Compound, Symmetry, Case, Method, Remark, Result
MgMnSe2, P-4m2, "(112) surface, ending in MgMnSe2 over MgMnSe2", r2SCAN+rVV10, -, moment within spheres of topmost atoms (Mn) 4.24 μB
orthorhombic SrSnO3, Pnma, "interstitial Sr, in the growth that favours it most", r2SCAN with HSE06 band edges, further charges may be stable, formation energy with Fermi level in mid gap 3.59 eV
RbH2PO3, P21/c, "Sr on Rb's site, site 4e at 0.05 0.02 0.23", HSE06, -, transition level above valence band (+1/-1) 6.00 eV; transition level below conduction band (+1/-1) 2.10 eV
(110) orthorhombic Ho2NiSn6 surface, Cmmm, "Sn-terminated, with Ho beneath", r²SCAN, -, work function 4.1 eV
tetragonal PbTeO3, -, vanadium atom occupying a tellurium lattice site, HSE06, further charges may be stable, transition level above valence band (+1/0) 2.90 eV; transition level below conduction band (+1/0) 0.93 eV; transition level above valence band (0/-1) 3.38 eV; transition level below conduction band (0/-1) 0.44 eV
M'-YTaO4, P2/c, "yttrium vacancy (V_Y) diffusion, ion charge: 3, path: the easiest", HSE06 on a learned potential's paths, -, migration barrier 2.34 eV
(001) tetragonal Ba2VO4 surface, I4/mmm, "BaO-terminated, with VO2 beneath, from the bulk band edges", r2SCAN+U, -, electron affinity 0.7 eV
cubic Sr(NO3)2, Pa-3, lithium atom occupying a strontium lattice site (LiSr), r2SCAN with HSE06 band edges, further charges may be stable, transition level above valence band (0/-1) 2.44 eV; transition level below conduction band (0/-1) 3.44 eV
rhombohedral K4Er3ScO8, R-3m, zirconium atom occupying a scandium lattice site (ZrSc), r2SCAN with HSE06 band edges, further charges may be stable, zero phonon line (hole capture at charge 0) 4.63 eV; relaxation energy (hole capture at charge 0) 1.10 eV; mean phonon energy (hole capture at charge 0) 62 meV; lower bound on the Huang Rhys factor (hole capture at charge 0) 17.8; classical barrier to nonradiative capture (hole capture at charge 0) 2.86 eV; emission peak if radiative (hole capture at charge 0) 3.54 eV
rhombohedral SrCaNF, R3m, nitrogen vacancy (VN), HSE06, further charges may be stable, transition level above valence band (+3/+2) 0.29 eV; transition level below conduction band (+3/+2) 2.56 eV; transition level above valence band (+2/+1) 1.43 eV; transition level below conduction band (+2/+1) 1.42 eV; transition level above valence band (+1/0) 2.83 eV; transition level below conduction band (+1/0) 0.02 eV
o-HfO2, Pca2_1, yttrium atom occupying a hafnium lattice site (YHf), HSE06, -, transition level above valence band (0/-1) 0.59 eV; transition level below conduction band (0/-1) 5.50 eV
AlAs, -, "S_i migration, neutral", RPA+ on r2SCAN's orbitals, -, migration barrier (in all three dimensions) 0.90 eV